Calculated properties

Crystal; Space group; System; Theory; Remark; Result
formation of 2 OH* from H2O2* on Mo(110) at a precoverage of 4.5 N(CH3)2 nm⁻²; -; cell cross-section 1.12 nm^2; harmonic transition-state theory on RPBE//rev-vdW-DF2; "the layer rearranges into a higher form than its reference, and a lower one may exist; any barrier to entering the layer is left out; only an estimate, as no saddle converged"; log10 of the reaction probability per collision from the gas (300 °C, if the layer doesn't block it) -5.6
F diffusion along the Σ5 (001) twist grain boundary in bcc W; -; -; PBEsol; the same calculation in r2SCAN missed its lab check; "migration barrier of the interstitial F (along [310]) 0.81 eV; migration barrier of the interstitial F (along [-130]) 0.81 eV"
amorphous In-Ga-Zn oxide (In:Ga:Zn = 1:1:4); -; In atom (bonded to 5 O at 2.08 to 2.22 Å), defect-free, quenched sample 5; r2SCAN; "such values missed their lab check, which had only other elements; a learned potential made the glass"; "quadrupole coupling C_Q of ¹¹⁵In -206 MHz; field-gradient asymmetry η 0.40"
amorphous indium gallium zinc oxide with an atomic ratio of In:Ga:Zn = 1:1:2; -; "In atom (bonded to 5 O; 2.83 Å from the defect) at interstitial H (charge +1; as a hydroxyl; nearest metals Ga at 2.5 Å, Zn at 2.6 Å, Ga at 2.7 Å, In at 2.7 Å and In at 2.8 Å)"; r2SCAN; "not checked against measurements; a learned potential made the glass; includes a lasting rearrangement of the glass; without the cell's charged background, about 0.2 eV higher per unit of positive charge; with the core hole its sign may differ"; "initial-state In 1s binding-energy shift (relative to its element's mean in the defect-free film) 0.02 eV; initial-state In 1s binding-energy shift (relative to the same atom without the defect) 0.07 eV"
gaseous MoCpMe(CO); -; name: carbonyl(cyclopentadienyl)(methyl)molybdenum; CCSD(T)//ωB97X-D3(BJ); "not checked against measurements; a ground state's spin is unsure"; "vertical ionization energy 7.06 eV; adiabatic ionization energy 6.20 eV; adiabatic electron affinity 1.41 eV"
a bilayer of GaSe-type GaInS2 (S-Ga-In-S from the bottom) on GaSe in AbbA BccB stacking; -; sites lettered from the bottom, anions in capitals, strained to a common lattice; r2SCAN+rVV10; not checked against measurements; calculated band gap 1.81 eV
amorphous indium gallium zinc oxide with an atomic ratio of In:Ga:Zn = 2:3:1; -; O atom (of those within 4 Å) whose 1s level changes most at an O vacancy (charge +2); r2SCAN with a full core hole; "such values missed their lab check; a learned potential made the glass; some sites include a lasting rearrangement of the glass"; "onset of the O K-edge absorption (where the cross-section reaches 0.25 Mb, with 1 eV broadening, calibrated to ZnO's measured peak, mean over 36 sites) 532.01 eV; onset of the O K-edge absorption (where the cross-section reaches 0.25 Mb, with 1 eV broadening, calibrated to ZnO's measured peak, lowest of 36 sites) 530.45 eV; onset of the O K-edge absorption (where the cross-section reaches 0.25 Mb, with 1 eV broadening, calibrated to ZnO's measured peak, highest of 36 sites) 532.92 eV; scatter (1σ) of the onset of the O K-edge absorption (over 36 sites) 0.53 eV; onset of the O K-edge absorption (where the cross-section reaches 0.25 Mb, with 1 eV broadening, calibrated to ZnO's measured peak, mean over the 8 sites where it's bonded to 2 In and 1 Ga) 531.65 eV; onset of the O K-edge absorption (where the cross-section reaches 0.25 Mb, with 1 eV broadening, calibrated to ZnO's measured peak, mean over the 5 sites where it's bonded to 2 In, 1 Ga and 1 Zn) 531.86 eV"
the reactant complex of the gas-phase ligand exchange MoO2(acac)2 + SiH2I2 → MoO2(acac)I + SiH2IOC(CH3)(CHC(CH3)(O)); -; "singlet; acac: acetylacetonate"; r2SCAN-D4//ωB97X-D3(BJ); not checked against measurements; enthalpy at 298 K relative to the separated reactants -25.1 kJ/mol
gas-phase TiF4(CO) fragmentation yielding TiF4 and CO; -; -; CCSD(T)//ωB97X-D3(BJ); not checked against measurements; bond dissociation energy at 0 K 0.15 eV
o-HfO2; Pca2_1, no. 29; W substitutional on Hf (W(Hf)), charge -1, spin 3/2, about C1 symmetry, nucleus: O with 2 Hf at 2.01 to 2.11 Å and 1 W at 2.07 Å, 2.07 Å from the atom with the most spin; PBEsol on HSE06 geometries; "the electron may be partly the host's own; the sign means little, as η is near 1"; quadrupole coupling eQVzz/h of ¹⁷O -2.36 MHz
hydroxylated α-Al2O3(0001) with 15.3 bridging OH per nm²; -; reaction O-H* + Ti(OEt)4 → O-Ti(OEt)3* + EtOH (first ligand exchange), slab area 1.37 nm² per cell; rev-vdW-DF2//r2SCAN+rVV10; r2SCAN+rVV10 missed its lab check on barriers; "activation barrier (from the adsorbed state) 0.36 eV; transition-state energy (relative to the separated reactants) -1.09 eV; reverse barrier (from the adsorbed products) 0.55 eV; overall barrier (largest rise from any state to a later one, desorption included) 0.83 eV"
6-layer MoS2 in AbA BcB CaC BcB AbA BcB stacking; -; stacking notation starts at the bottom, capitals mark anions; HSE06 on r2SCAN+rVV10 geometries; not checked against measurements; "share of the conduction band minimum on layer 5 from the bottom 100 %; share of the conduction band minimum on layer 6 from the bottom 0.00 %"
Ge(100)-2×1 with each dimer capped by one OH and one H and all OH aligned along one side of the row; -; etch step (*Ge)2(*GeH)Ge(OH) + HF(g) → (*Ge)(*GeH)GeF(OH) + *GeH (HF breaking the Ge-Ge back bond), at the Ge whose 2.44 Å bond ruptures, initially bound to O at 1.80 Å and to Ge at 2.44, 2.45 and 2.52 Å, lateral cell area 1.28 nm²; r2SCAN+rVV10; so low a frequency is only rough; lower bound on the transition state's imaginary frequency 174 cm-1
fluorine-terminated rutile GeO2(110) slab (5.6 on-top and 5.6 bridge-site F per nm²) that has adsorbed 0.9 HF per nm²; -; 1.07 nm^2 surface supercell; RPBE//r2SCAN+rVV10; sensitive to the slab's thickness; shift of the vacuum level from the unmodified surface (against the potential deep in the slab) 0.21 eV
an extra Br atom in amorphous Ta2N; -; mean over cells, without zero-point energy; r2SCAN; "not checked against measurements; a cell of the glass isn't fully settled; a most stable site has a host atom moved to another place, and a lower one may have been missed; a site's energy may be too low, if the glass itself settled; a learned potential made the glass"; solution energy at the most stable site (per atom, from Br2 gas) 0.15 eV
α-cristobalite SiO2(101) with 4.9 single silanols per nm²; -; "band of the bend of OH bonded to Si (mixed with the Si-O stretch of OH bonded to Si; the higher in wavenumber of 2 such; one mode per cell) at the reacting site before the step O-HfCl3* + MeNH2 → O-HfCl2(NHMe)* + HCl (earlier: HfCl4 binds at O-H and loses Cl as HCl), 1.6 nm² cell"; PBEsol; such values missed their lab check in r2SCAN+rVV10; harmonic wavenumber 906 cm-1
wet-etch step in which aqueous HF2⁻ breaks the Ti-O bond of the TiO2 cluster model Ti(OH)F2-OTi(OH)3; -; 3 extra explicit H2O, [etchant] = 1 M, incoming ligand coordinates to the metal first; B3LYP-D4/C-PCM; "this method missed its lab check; the metal has fewer neighbors than in many solids, so may react far more easily than its film; the metal may hold too few waters; ωB97M-V's barriers on metals are below measured ones; forms with a further bridge, which can be much lower, were left out"; Gibbs energy rise at 25 °C (between the two points that set ωB97M-V's barrier) 48.1 kJ/mol
H-covered GaN(0001); -; "band of the Ga-H stretch of GaH bonded to three N (2 modes per cell) at the reacting site before the step H* + H* → H2(g) (at two neighbouring top atoms (Ga-H and Ga-H); with H on three top atoms in four), supercell cross-section 1.0 nm²"; PBEsol; -; mean length of the stretching bonds 1.554 Å
In-Zn-O in the amorphous phase (In:Zn at. ratio 2:1); -; O atom (neighbours Zn at 1.96 Å (which has 4 O), In at 2.04 Å (5 O), In at 2.13 Å (6 O)), defect-free, melt-quenched sample 6, broadened by 1 eV, energy scale aligned to the experimental peak of ZnO; r2SCAN with half a core hole; "such values missed their lab check; a learned potential made the glass"; "onset of the O K-edge absorption (where the cross-section reaches 0.25 Mb) 531.44 eV; centroid of the O K-edge absorption (over 528 to 548 eV) 538.41 eV; peak energy of the O K-edge absorption (1st of 3 peaks) 533.5 eV; peak energy of the O K-edge absorption (2nd of 3 peaks) 537.3 eV; peak energy of the O K-edge absorption (3rd of 3 peaks) 545.6 eV"
AlP (F-43m) with Si on 6.25% of the Al sites (1.5×10²¹ cm⁻³); -; periodic array of neutral dopants, at the undoped r2SCAN lattice, no spin-orbit coupling; HSE06 on r2SCAN geometries; not checked against measurements; "band velocity relative to the undoped band's (corrected for the array's band folding, at the Fermi surface) 0.96; spectral weight kept by the unfolded band (at the Fermi surface) 94 %; share of the band on Si (at the Fermi surface) 8.6 %; share of the band on the replaced atom before doping (at the Fermi surface) 3.6 %"
gas-phase ion-pair formation e⁻ + AsMe2(tBu) → AsMe2⁻ + tBu⁺ + e⁻; -; -; PBE0-D3(BJ)//ωB97X-D3(BJ); not checked against measurements; thermochemical threshold energy at 0 K 8.47 eV
4H-SiC; -; S substitutional on Si (S(Si)), 4H polytype, charge 0, Cs symmetry, atom: the defect's S, with 3 C as neighbours; r2SCAN; -; "single-atom (Einstein) wavenumber (stiffest axis, with all other atoms held) 452 cm-1; single-atom (Einstein) wavenumber (middle axis, with all other atoms held) 451 cm-1; single-atom (Einstein) wavenumber (softest axis, with all other atoms held) 313 cm-1"
hexagonal La2O3; P-3m1, no. 164; defect pair of an O self-interstitial and an O self-interstitial (O(i)–O(i)), charge -1, spin 1/2, about C1 symmetry, nucleus: O with 1 O at 1.44 Å and 4 La at 2.47 to 3.11 Å, part of the defect, 4.31 Å from the atom with the most spin; r2SCAN on HSE06 geometries; this charge is never the stable one; "quadrupole coupling eQVzz/h of ¹⁷O -17.7 MHz; net spin on the atom (in its Voronoi cell) 0.002 electrons"
overall reaction 5 Ti(C6H6)2(g) + 6 SiH3Cl(g) → Ti5Si3(s) + 10 C6H6(g) + 3 SiH2Cl2(g) + 6 H2(g); -; -; ωB97M-V with measured sublimation enthalpies and rev-vdW-DF2's formation energy of the solid; this method missed its lab check; reaction enthalpy at 298 K -11.03 eV
V_Si near the interface of SiO2 on polar 4H-SiC surfaces (interface model 3); -; distance 5.8 Å into the 4H-SiC layer from interface 1, 4H-SiC Si-face (0001) / SiO2, site with 4 bonds to C; HSE06; "one site in one model; the defect moves or rebonds away from this site; this method missed its lab check"; "transition level above valence band of 4H-SiC (0/-1) 2.32 eV; transition level below conduction band of 4H-SiC (0/-1) 0.82 eV; transition level above valence band of amorphous SiO2 (0/-1) 4.76 eV; transition level below conduction band of amorphous SiO2 (0/-1) 2.71 eV"
HfSiO4; I41/amd; B on Si's site, net spin 2 μB at charge +1 and 1 μB at charge 0; HSE06; "the same atoms are lower as another defect; from an extrapolated curve; such values missed their lab check"; "relaxation energy (charge +1, from the geometry of charge 0) 1.08 eV; Huang Rhys factor (charge +1, from the geometry of charge 0) 31"
amorphous In-Ga oxide (In:Ga = 2:1); -; "Ga atom (neighbours O at 1.87, 1.88, 1.89 and 1.89 Å; nearest metal In at 2.90 Å; 2.15 Å from the defect) at an O vacancy (charge +2; the missing O was bonded to 1 In and 2 Ga; nearest metals Ga at 2.1 Å, Ga at 2.2 Å, In at 2.3 Å, Ga at 3.2 Å and In at 3.5 Å)"; LAK ΔSCF on r2SCAN geometries; "not checked against measurements; a learned potential made the glass; without the cell's charged background, about 0.2 eV higher per unit of positive charge"; core-level Ga 2p binding-energy shift (relative to its element's mean in the defect-free film) 0.24 eV
fluorinated monoclinic ZrO2(-111), with 18.0 F per nm²; -; ligand transfer F* + AlH(CH3)2 → H* + AlF(CH3)2, which hands H to a top Zr atom (originally bonded to 5 F and 3 O), 1.33 nm² cell; r2SCAN+rVV10; "the saddle may be that of another motion; the starting site has a lower form; the surface is metastable, as it has a lower form"; "H-Zr distance at the transition state (a bond that the reaction forms) 2.07 Å; Al-F distance at the transition state (a bond that the reaction forms) 1.78 Å; Al-H distance at the transition state (a bond that the reaction breaks) 2.73 Å; lower bound on the transition state's imaginary frequency 49 cm-1"
aqueous cleavage of the Si-O bond of Si(OH)3-OAs(OH)2 (a cluster model of arsenic-doped oxide) by two HF; -; associative mechanism, 3 additional explicit waters, preformed etchant complex at 1 mol/L; B3LYP-D4/C-PCM; this method missed its lab check; Gibbs energy rise at 25 °C (between the two points that set ωB97M-V's barrier) 48.0 kJ/mol
bare Cu(111); -; "N atom (in NH; bonded to H, and to 3 Cu of the surface) of the adsorbed product of the step NH2* → NH* + H* (earlier: NH2 is adsorbed alone), coverage 1.14 per nm²"; r2SCAN ΔSCF on r2SCAN+rVV10 geometries; "not checked against measurements; the product may have lower forms"; "core-level N 1s binding-energy shift (relative to N bonded to 3 H in gaseous NH3, after adding the adsorbate-free surface's work function) -4.36 eV; initial-state part of the N 1s shift (relative to N bonded to 3 H in gaseous NH3, after adding the adsorbate-free surface's work function) 1.21 eV; final-state (screening) part of the N 1s shift (relative to N bonded to 3 H in gaseous NH3, after adding the adsorbate-free surface's work function) -5.57 eV"
reaction Ir(cod)(Cp)* → Ir(cod)* + (Cp)* on Ir(111) precovered with 5.6 CO per nm²; -; 1.61 nm² cell, cod: 1,5-cyclooctadiene; harmonic transition-state theory on rev-vdW-DF2; "this method missed its lab check on clean surfaces' barriers; the path may rise further; only an estimate, as no saddle converged; may be too fast, as any rise to the separated fragments isn't counted"; "log10 of the forward rate constant in s⁻¹ (200 °C) 6.5; log10 of the forward rate constant in s⁻¹ (300 °C) 7.4; log10 of the forward rate constant in s⁻¹ (400 °C) 8.1"
BN; F-43m, no. 216; defect pair of the H interstitial and a vacancy on the B sublattice (H(i)–V(B)), defect charge +1, electron spin 3/2, point symmetry close to C_3v; PBEsol on HSE06 geometries; "a state with opposed spins is lower; not HSE06's ground state; not a gapped ground state in this method"; "net spin on all the B atoms 0.09 electrons; net spin on all the H atoms 0.05 electrons; net spin on all the N atoms 2.86 electrons"